Computed values

Task: estimate the r2SCAN meta-GGA result for orthorhombic Ga$_{5}$Ni$_{3}$La$_{2}$ (No. 72).
Answer: heat of formation -0.62 eV atom⁻¹

Task: estimate the r²SCAN+rVV10 result for trigonal CdMg$_{4}$Se$_{5}$ (No. 156).
Answer: G-modulus 16.1 GPa, elastic modulus 43.7 GPa, Poisson ratio (ν) 0.36, density 3.78 g/cm³, inverse volume compressibility 51.2 GPa and elastic anisotropy (universal index) 0.09

Task: estimate the r²SCAN+U result for monoclinic MnRbP$_{2}$O$_{7}$ (No. 14).
Answer: E(VB) − E(VB−1) in the spin channel of the valence-band maximum 0.00 eV

Q: What does HSE06 hybrid DFT give for Sr2Al3O6F (P-1)?
A: The computed E$_{g}$ (direct) is 6.23 eV and the computed band gap including spin-orbit coupling is 6.22 eV.

Q: What does r2SCAN meta-GGA give for hexagonal SmCo4B (P6/mmm)?
A: The G-modulus is 74.5 GPa, the elastic modulus is 194 GPa, the Poisson ratio (ν) is 0.30, the density is 8.76 g/cm³, the inverse volume compressibility is 161 GPa and the elastic anisotropy (universal index) is 0.07.

Q: What does HSE06 hybrid DFT give for tetragonal Zn$_{2}$Mg$_{2}$CsP$_{3}$ (No. 115)?
A: The computed E$_{g}$ (direct) is 2.02 eV and the computed band gap including spin-orbit coupling is 1.81 eV.

Task: estimate the r²SCAN+rVV10 result for SiAs2Te4 (R-3m).
Answer: real permittivity ε′ at 633 nm -9.0 and ε″(633 nm) 53

Task: estimate the r2SCAN meta-GGA result for Ce2CoZrS5 (Cmc21).
Answer: minimum cobalt–sulfur bond distance d$_{min}$ 2.26 Å, minimum zirconium–sulfur bond distance d$_{min}$ 2.48 Å and minimum cerium–sulfur bond distance d$_{min}$ 2.87 Å

Task: estimate the HSE06 hybrid DFT result for MnFeSe2 (P-4m2).
Answer: computed E$_{g}$ (direct) 1.95 eV

Q: What does r²SCAN+rVV10 give for RuIrBi6 (C2/m)?
A: The Bader volume averaged over Ru sites is 20.5 Å^3, the Bader volume averaged over Ir sites is 23.8 Å^3 and the Bader volume averaged over Bi sites is 30.0 Å^3.

Q: What does r²SCAN+rVV10 give for NICl (P21/c)?
A: The N 2p electron count per atom (filled states) is 3.0, the N 2p-band center vs. VBM (occupied states) is -5.30 eV, the I 5p electron count per atom (filled states) is 4.6, the I 5p-band center vs. VBM (occupied states) is -1.47 eV, the Cl 3p electron count per atom (filled states) is 5.1 and the Cl 3p-band center vs. VBM (occupied states) is -3.22 eV.

Q: What does r²SCAN with spin–orbit coupling give for monoclinic K2TiBr4F2 (C2/m)?
A: The SOC-induced valence-band spin splitting is 0.00 meV, the valence-band spin-splitting coefficient α is 0.00 eV Å, the magnitude of the conduction-band spin splitting is 0.00 meV and the coefficient α of the linear-in-k spin splitting in the conduction band is 0.00 eV Å.